First-principles data

DFT (r2SCAN) gives S at the (221)[1$\bar{1}$0] Σ9 STGB of fcc Rh (1.15 at/nm² of solute) (remark: this method missed its lab check) a segregation energy from its most stable site in bulk Rh (negative if bound) (most stable site) of -1.64 eV.